* WMoS4, sheet, -2% uniaxial strain along a shortest lattice vector: PBEsol EA 3.94 eV
* MnNiZn2Te4 in Pmm2, (001) biaxial strain, ε∥ = +2%, ε⊥ = 0: PBE (remark: doubtful) maximum atom-resolved spin moment 4.093 Bohr magnetons, elastic strain energy 6.017 meV per atom, mean in-plane stress σ∥ (positive = tensile) 1.673 GPa
* BaSrNiWO6 in F-43m, uniaxial strain ∥ [001]: +0.8%: PBEsol+U calculated bandgap 2.69 eV
* SbVO4 in P-6m2: PBE+D3(BJ) formation energy per atom -1.19 eV per atom